Simulation summary

orthorhombic disilicon dinitride oxide (Si2ON2) (Cmc2_1), substitutional phosphorus impurity at the silicon site | DFT (r2SCAN) (remark: this charge state isn't settled) | shortest P–N separation, defect charge -5: 1.80 Å | off-center distance of the P dopant, charge state -5: 2.38 Å